Calculated properties

FeVMoO7 in R3
functional: PET-OMat, Reuss's bound at 300 K (on a structure that the potential relaxed and DFT didn't)
Reuss bulk modulus at 300 K from a machine-learning interatomic potential: 19 GPa

Na2GeO3 in Cmc21
functional: r2SCANh
net magnetic moment μ: 0.00 μB/atom